[r2SCAN] K2PtF8 (C2/m): unsigned on-site spin magnetic moment (Pt, w/ SOC) = 0.27 μB
[r2SCAN+rVV10] C13H11N3O2Os (P-1, no. 2), Os-189 Mossbauer data: osmium isomer shift δ_IS (rel. to Ir-189 source) = -0.17 mm/s
[r2SCAN shifted to the HSE06 gap] Ac2InSbO7 (Imma): index of refraction along a at a wavelength of 589 nm = 2.02, index of refraction for b-polarized light (589 nm) = 2.01, c-axis refractive index at 589 nm = 2.01
[r2SCAN] Ni3Pt2 (I4/mmm, no. 139): mean imaginary dielectric constant ε₂ due to interband transitions at wavelengths of 800 to 2500 nm = 46
[r2SCAN+rVV10] CsPbYCl6 (P312, no. 149): closest Y–Cl contact distance = 2.65 Å, closest Pb–Cl contact distance = 2.88 Å, closest Cs–Cl contact distance = 3.43 Å
[r2SCAN+U shifted to the HSE06 gap] PdCrF6 (R-3, no. 148): long-wavelength refractive index = 1.95, high-frequency dielectric constant ε_∞ = 3.82, index of refraction at 589 nm = 2.18, Δn(λ → ∞) = 0.157, refractive-index anisotropy at 589 nm = 0.366, optical absorption edge at 1 μm⁻¹ (direct transitions only) = 2.42 eV
[r2SCAN+rVV10] C14H18O2 (P-1): m_e* (DOS) = 11 m0, effective DOS N_c (T = 300 K) = 9e+20 cm^-3, energy of the next conduction band above the lowest one = 0.00 eV, hole effective mass = 5.1 m0, valence-band density-of-states effective mass = 5.0 m0, valence-band effective DOS at 300 K = 2.8e+20 cm^-3
[r2SCAN+rVV10] C30H16N4 (P-1, no. 2): average Bader charge of C = 0.12 e, average Bader charge of H = 0.08 e, average Bader charge of N = -1.23 e